alpha-Si3N4 in P31c, substitutional Al impurity at the Si site, Wyckoff 6c, CN = 4 (N), d_avg = 1.73 Å, growth conditions minimizing the formation energy, with μ_Al − μ_Al(element) = -2.23 eV and μ_Si − μ_Si(element) = -1.6 eV by r²SCAN with HSE06 band edges (remark: the defect may not keep this charge in a larger cell; not checked against measurements) => E_form at the VBM (q = +1) 2.53 eV
anosovite-type Ta3N5, substitutional B impurity at the N site, at the 4c site, 4-fold coordinated by tantalum (mean distance 2.14 Å), boron and nitrogen chemical potentials of -1.73 and -1.02 eV with the elements taken as zero by r²SCAN with HSE06 band edges (remark: a lower state may be missing; not checked against measurements) => E_form at the VBM (q = +4) -2.99 eV, E_form at the VBM (q = 0) 4.38 eV
c-BN, Cl interstitial, dopant-favourable growth limit, μ_Cl − μ_Cl(elemental) = -1.2 eV by r²SCAN with HSE06 band edges (remark: a lower state may be missing; not converged with the cell's size; not checked against measurements) => E_form at the VBM (q = -1) 24.79 eV
ZrO2 in Pca21, F on O's site, on the 4a site with 3 Zr + 1 O neighbours at a mean 2.23 Å, in the growth that favours it most, with chemical potentials relative to the elements of -4.95 eV for F and -5.37 eV for O by r²SCAN with HSE06 band edges (remark: not checked against measurements) => E_form at the VBM (q = +1) -4.25 eV, defect formation enthalpy with the Fermi energy at midgap -1.50 eV
α-Al2O3 in R-3c, substitutional Be impurity at the Al site, best-case growth conditions for incorporation, μ_Be = -4.98 eV and μ_Al = -6.62 eV with the elemental standard states as zero by r²SCAN with HSE06 band edges (remark: not checked against measurements) => E_form at the VBM (q = +3) 1.92 eV, E_form at the VBM (q = +1) 2.37 eV, E_form at the VBM (q = -1) 4.33 eV, defect formation enthalpy with the Fermi energy at midgap 0.27 eV
zincblende InP in F-43m, C interstitial, dopant-favourable growth limit, μ_C − μ_C(elemental) = 0 eV by r²SCAN+rVV10 with HSE06 band edges (remark: a lower state may be missing; an unsure finite-size correction; not checked against measurements) => E_form at the VBM (q = +4) 3.98 eV
cubic diamond (C), vanadium at a substitutional site, best-case growth conditions for incorporation, μ_V = -1.31 eV and μ_C = 0.12 eV with the elemental standard states as zero by r²SCAN with HSE06 band edges (remark: not converged with the cell's size; not checked against measurements) => E_form at the VBM (q = +1) 8.43 eV, E_form at the VBM (q = 0) 9.99 eV, E_form at the VBM (q = -1) 13.08 eV, defect formation enthalpy with the Fermi energy at midgap 9.99 eV
ZnInGaO4 in R3m, substitutional Gd impurity at the Zn site, best-case growth conditions for incorporation, μ_Gd = -4.96 eV and μ_Zn = -0.21 eV with the elemental standard states as zero by r²SCAN with HSE06 band edges (remark: the guest's 4f shell is frozen; not checked against measurements) => E_form at the VBM (q = +1) -1.83 eV, defect formation enthalpy with the Fermi energy at midgap -0.31 eV
3C-SiC, substitutional Ag impurity at the C site, best-case growth conditions for incorporation, μ_Ag = 0 eV and μ_C = -0.59 eV with the elemental standard states as zero by r²SCAN with HSE06 band edges (remark: not converged with the cell's size; not checked against measurements) => E_form at the VBM (q = +2) 3.78 eV, E_form at the VBM (q = +1) 5.51 eV, E_form at the VBM (q = -1) 10.78 eV
YAG (Y3Al5O12) in Ia-3d, Zr on Y's site, in the growth that favours it most, with chemical potentials relative to the elements of -0.87 eV for Zr and -2.3 eV for Y by r²SCAN with HSE06 band edges (remark: not checked against measurements) => E_form at the VBM (q = +1) -4.21 eV, E_form at the VBM (q = 0) 0.76 eV, E_form at the VBM (q = -1) 6.91 eV, defect formation enthalpy with the Fermi energy at midgap -1.09 eV
zincblende GaSb in F-43m, substitutional W impurity at the Ga site, best-case growth conditions for incorporation, μ_W = 0 eV and μ_Ga = -0.42 eV with the elemental standard states as zero by r²SCAN+rVV10 with HSE06 band edges (remark: an unsure finite-size correction; not checked against measurements) => E_form at the VBM (q = +1) 3.10 eV, E_form at the VBM (q = 0) 3.56 eV, E_form at the VBM (q = -1) 4.28 eV, defect formation enthalpy with the Fermi energy at midgap 3.54 eV
rutile SnO2 in P42/mnm, interstitial Mo, in the growth that favours it most, with chemical potentials relative to the elements of -0.73 eV for Mo by r²SCAN with HSE06 band edges (remark: a lower state may be missing; an unsure finite-size correction; the guest may have taken a host atom's site; not checked against measurements) => E_form at the VBM (q = +6) -6.66 eV, E_form at the VBM (q = +5) -6.14 eV, E_form at the VBM (q = +4) -4.79 eV
2H-MoSe2 in P63/mmc, interstitial Si, in the growth that favours it most, with chemical potentials relative to the elements of -0.24 eV for Si by r²SCAN+rVV10 with HSE06 band edges (remark: a lower state may be missing; not checked against measurements) => E_form at the VBM (q = +2) 2.17 eV, E_form at the VBM (q = +1) 2.97 eV, E_form at the VBM (q = 0) 3.48 eV, E_form at the VBM (q = -1) 4.84 eV, E_form at the VBM (q = -2) 5.61 eV, defect formation enthalpy with the Fermi energy at midgap 3.48 eV
ferroelectric orthorhombic HfO2, substitutional Ca impurity at the Hf site, best-case growth conditions for incorporation, μ_Ca = -5.8 eV and μ_Hf = -9.15 eV with the elemental standard states as zero by r²SCAN with HSE06 band edges (remark: not checked against measurements) => E_form at the VBM (q = 0) 3.79 eV, E_form at the VBM (q = -2) 5.62 eV, defect formation enthalpy with the Fermi energy at midgap -0.47 eV
cubic Y2O3 in Ia-3, Ru on Y's site, on the 8a site with 6 O neighbours at a mean 2.28 Å, in the growth that favours it most, with chemical potentials relative to the elements of 0 eV for Ru and -6.8 eV for Y by r²SCAN with HSE06 band edges (remark: not checked against measurements) => E_form at the VBM (q = +2) -3.60 eV, E_form at the VBM (q = +1) -1.47 eV, E_form at the VBM (q = 0) 1.59 eV, E_form at the VBM (q = -1) 5.47 eV, E_form at the VBM (q = -2) 10.70 eV, E_form at the VBM (q = -3) 15.77 eV
Si2ON2 in Cmc21, B interstitial, dopant-favourable growth limit, μ_B − μ_B(elemental) = -0.45 eV by r²SCAN with HSE06 band edges (remark: a lower state may be missing; an unsure finite-size correction; not checked against measurements) => E_form at the VBM (q = +3) -0.63 eV, E_form at the VBM (q = -3) 20.10 eV